Crystal & Symmetry & Case & Functional & Remark & Result \\
\hline
Al3 Nb1 Ti2 & P3̄m1 & (112̄0)-oriented surface, d_slab = 4.5 Å & BEEF-vdW & doubtful: it includes the strain energy of another functional's geometry & surface energy σ 1.67 J/m2 \\
Mg1 Pb1 Se2 & R3m & (112̄0)-oriented surface, d_slab = 6.0 Å & mBEEF & - & CBM depth below vacuum 3.38 eV \\